Computed values

Q: What does sX-LDA give for monoclinic HI<sub>3</sub> (space group P2<sub>1</sub>/m, No. 11) (at 6 GPa)?
A: The computed minimum direct energy gap is 0.480 eV.